Simulation summary

Compound, Symmetry, System, Functional, Remark, Result
MgFeCr₄O₈, Imm2, -, GGA-PBE, doubtful, density of states within about 0.4 eV of the Fermi level 0.212 states/eV per atom; spin polarisation near the Fermi level -99.18 %
Hf₂VNbO₈, Pmm2, -, r²SCAN, -, density of states within about 0.4 eV of the Fermi level 0.167 states/eV per atom; spin polarisation near the Fermi level 69.62 %; largest spin moment on one atom 1.771 μB
Cd3Cu5O8, Imm2, on the lattice of Cd3Sn5O8, PBE+D3(BJ), -, density of states within about 0.4 eV of the Fermi level 0.399 states/eV per atom; spin polarisation near the Fermi level 2.90 %; largest spin moment on one atom 0.159 μB
ZrTaTi₆Si₈, Pmm2, external pressure of 8 GPa, GGA-PBE, -, density of states within about 0.4 eV of the Fermi level 0.559 states/eV per atom
Ti₂TaVS₈, Cmm2, +0.5% equibiaxial strain in (100), GGA-PBEsol, -, "density of states within about 0.4 eV of the Fermi level 0.475 states/eV per atom; spin polarisation near the Fermi level 30.29 %; largest spin moment on one atom 0.899 μB; energy relative to the unstrained cell 0.542 meV/atom; mean in-plane stress, positive in tension 1.093 GPa"
IrRh₂Co₉, P6̄2m, -, r²SCAN, "doubtful: the average over energy may be far from the value at the Fermi level itself, and can even change the other way", density of states within about 0.4 eV of the Fermi level 0.876 states/eV per atom
Pb₆C₅, C2/m, -, vdW-DF-cx, -, density of states within about 0.4 eV of the Fermi level 0.441 states/eV per atom
TaWSe₄, Pmmn, -1% uniaxial deformation along [001], GGA-PBEsol, -, density of states within about 0.4 eV of the Fermi level 0.446 states/eV per atom